DFT results

Crystal & Space group & System & Theory & Remark & Result \\
\hline
Ge$_2$Sc$_2$Te$_5$ & P$\bar{3}$m1, trigonal & P$\bar{3}$m1 site ordering, fraction of unlike pairs = 0% & PET-OMat-S (machine-learned potential) & doubtful: it includes the strain energy of another functional's geometry & energy relative to the P-3m1 order with 29% unlike pairs 58.70 meV/atom \\
YI3 & - & sheet & HSE & - & electron affinity 3.15 eV \\